DFT results

| Compound | Space group | Case | Method | Remark | Result |
|---|---|---|---|---|---|
| Au2SiS2Se | Imm2 | - | PBEsol | - | atomic volume 22 Å3/atom |
| SRO327 | I4/mmm, No. 139 | - | r2SCAN | - | net magnetic moment μ 0.3 Bohr magnetons per atom |
| LuSiNO<sub>2</sub> | Imma, No. 74 | - | HSE06 | doubtful: it includes the strain energy of another functional's geometry | enthalpy of formation -2.4 eV/atom |
| stannite-type copper manganese tin sulfide | - | - | MACE-MPA-0 (machine-learned potential) | - | atomic volume 21 Å3/atom |
| Al<sub>3</sub>Ni<sub>3</sub>RuTi | Amm2, No. 38 | - | OFR2 | - | D(E) averaged from about 0.2 eV below to about 0.2 eV above E<sub>F</sub> 0.622 states/eV per atom |
| C<sub>6</sub>H<sub>3</sub>F<sub>3</sub> | C2/c, No. 15 | - | rVV10 | - | computed band gap E<sub>g</sub> 4.3 eV |
| GaAl<sub>3</sub>BP<sub>5</sub> | Cm, No. 8 | - | PBEsol | - | atomic volume 18 Å3/atom |
| Pb<sub>2</sub>TeSe | P4/mmm, No. 123 | on the lattice of Ba2TeSe | WC | - | D(E) averaged from about 0.2 eV below to about 0.2 eV above E<sub>F</sub> 0.565 states/eV per atom; Fermi velocity averaged over the Fermi surface 3.388 10⁵ m/s |
| Li<sub>2</sub>GeSe<sub>3</sub> | Cm, No. 8 | - | PBEsol | - | incompressibility 23 GPa |
| Nb2TaW6 | C2/m | - | PET-OMat-S (machine-learned potential) | - | enthalpy of formation -0.1 eV/atom |
| Al3B5N6As2 | Pmm2 | - | rev-vdW-DF2 | - | atomic volume 13 Å3/atom |
| SbSeO | I4/mmm | - | MACE-MPA-0 (machine-learned potential) | without LO-TO splitting | highest-frequency Γ mode without LO–TO splitting 340 cm⁻¹ |
| W<sub>2</sub>Zr<sub>3</sub> | I4/mmm, No. 139 | - | OFR2 | - | atomic volume 19 Å3/atom |
| Cd<sub>3</sub>SbBr<sub>3</sub> | Pm-3m, No. 221 | - | r2SCAN | - | Poisson's ratio (Hill) 0.310; longitudinal wave velocity of the polycrystalline aggregate 3.547 km/s; S-wave velocity of the polycrystalline material 1.862 km/s; Θ<sub>D</sub> (elastic) 202.9 K |
| PbCaSeO<sub>6</sub> | P312, No. 149 | - | HSE06 | doubtful | hole eff. mass (directional harmonic avg.) 5.624 m_0 |
| Al<sub>4</sub>NP<sub>2</sub>Sb | Amm2, No. 38 | +1.5% shear strain between [010] and [001] | HSE06 | - | computed band gap E<sub>g</sub> 0.0 eV |
| BiRuNaSbO<sub>6</sub> | R3, No. 146 | - | r2SCAN | - | net magnetic moment μ 0.1 Bohr magnetons per atom |
| TaW3Cu2 | Cmmm | - | r2SCAN | - | unit-cell edge length a 3.255 Å; b-axis length 4.274 Å; length of lattice vector c 12.87 Å; ρ<sub>calc</sub> 15.94 g/cc; mean nearest-neighbour distance 2.645 Å; shortest Cu–neighbor distance in the first coordination shell 2.625 Å |
| elemental silver | Pm-3n, No. 223 | - | rVV10 | - | D(E) averaged from about 0.2 eV below to about 0.2 eV above E<sub>F</sub> 0.278 states/eV per atom |
| Al<sub>3</sub>In<sub>3</sub>P<sub>4</sub>As<sub>2</sub> | P3m1, No. 156 | +2% biaxial strain in the (0001) plane | MS0 | - | m<sub>e</sub>* 0.11 m_0 |
| Cu2ZnPbS2Se2 | Fmm2 | - | PBEsol | without LO-TO splitting | highest-frequency Γ mode without LO–TO splitting 295 cm⁻¹ |
| Ag<sub>2</sub>Co<sub>5</sub>Ir | Amm2, No. 38 | -0.5% uniaxial strain along [001] | r2SCAN | - | net magnetic moment μ 1.4 Bohr magnetons per atom |
| Ni<sub>4</sub>SiGe<sub>3</sub> | Pm, No. 6 | +3% biaxial strain in the (010) plane, other dimensions held | r2SCAN | - | mean nearest-neighbour distance 2.348 Å; shortest Si–neighbor distance in the first coordination shell 2.288 Å; first-shell Si bond distance (max.) 2.471 Å |
| Zn<sub>2</sub>CoFeZr<sub>8</sub> | I4/mmm, No. 139 | - | LDA | - | D(E) averaged from about 0.4 eV below to about 0.4 eV above E<sub>F</sub> 0.918 states/eV per atom; near-E<sub>F</sub> spin polarization -5.73 %; max. atomic spin moment m<sub>s</sub> 0.637 Bohr magnetons |